{"formula": "TiFeB2", "sg": "Amm2", "xc": "hybrid DFT (HSE06)", "cell volume per atom [Å³/atom]": 9.4}